Formula & Space group & Theory & Result \\
\hline
Co2Ga3 & P-3m1 & r2SCAN meta-GGA & rms Fermi velocity 4.31 10⁵ m/s; ħω_p,a 5.04 eV; plasma frequency along the b axis 5.04 eV; ω$_{p}$ (E ∥ c) 4.10 eV \\
Nb2 O6 Rb1 Sr1 & No. 123 & r2SCAN meta-GGA & rms Fermi velocity 5.82 10⁵ m/s; ħω_p,a 3.68 eV; plasma frequency along the b axis 3.68 eV; ω$_{p}$ (E ∥ c) 3.61 eV \\
Nb5 Se2 & No. 139 & r2SCAN meta-GGA & rms Fermi velocity 4.56 10⁵ m/s; ħω_p,a 4.72 eV; plasma frequency along the b axis 4.72 eV; ω$_{p}$ (E ∥ c) 2.17 eV; average in-plane plasma frequency (r2SCAN) 4.72 eV \\
Pt3 Ti2 & No. 63 & r2SCAN meta-GGA & rms Fermi velocity 3.51 10⁵ m/s; ħω_p,a 3.01 eV; plasma frequency along the b axis 3.40 eV; ω$_{p}$ (E ∥ c) 3.77 eV \\